First-principles data

formula	space group	theory	average Bader charge of Sr [e]	average Bader charge of Cu [e]	average Bader charge of S [e]	average Bader charge of O [e]
SrCu(SO4)2	P-1	r2SCAN+U	1.73	1.40	4.06	-1.41